{"compound": "wurtzite GaN(0001) sandwiched between short-circuited N-terminated WN(0001) electrodes", "system": "8 cation layers thick, NiAs-type WN strained to match the film, abrupt interfaces, single domain", "method": "r²SCAN+rVV10", "remark": "not checked against measurements", "mean out-of-plane polar cation-anion offset in the bulk [Å]": 0.64}
{"compound": "t-KNbO3(001) (space group P4mm) between TiN(001) electrodes in short circuit", "system": "17 cation planes thick, ending in NbO2, rock-salt TiN strained to fit the film, abrupt single-domain model", "method": "r²SCAN+rVV10", "remark": "not checked against measurements", "mean out-of-plane polar cation-anion offset in the bulk [Å]": 0.14}
{"compound": "short-circuited TiC(111)/wz-GaN(0001)/TiC(111) heterostructure with each electrode terminated by its C plane", "system": "B1-phase TiC strained in plane to the film's lattice parameters, 8 cation layers in the film, monodomain", "method": "r²SCAN+rVV10", "remark": "not checked against measurements", "mean out-of-plane polar cation-anion offset in the bulk [Å]": 0.64}
{"compound": "(0001)-oriented WZ AlN between two shorted LaNiO3(001) electrodes terminated by LaO planes", "system": "8-cation-layer film, LaNiO3 (cubic perovskite) strained to the film lattice, abrupt monodomain model", "method": "r²SCAN+rVV10", "remark": "not checked against measurements", "mean out-of-plane polar cation-anion offset in the bulk [Å]": 0.59}
{"compound": "Pca2_1 Hf0.5Zr0.5O2(111) ferroelectric capacitor with Rh(111) electrodes under short-circuit boundary conditions", "system": "4 cation layers thick, ordered alloy, fcc Rh strained to match the film, abrupt interfaces, single domain, polarization relative to cubic fluorite", "method": "r²SCAN+rVV10", "remark": "not checked against measurements", "mean out-of-plane polar cation-anion offset in the bulk [Å]": 0.17}
{"compound": "Al(001)/wz-Al0.67Sc0.33N(0001)/Al(001) heterostructure under short-circuit conditions", "system": "8-cation-layer monodomain film, zigzag-chain ordering of the minority cation, abrupt interfaces, face-centered cubic aluminum strained to match", "method": "r²SCAN+rVV10", "remark": "not checked against measurements", "mean out-of-plane polar cation-anion offset in the bulk [Å]": 0.50}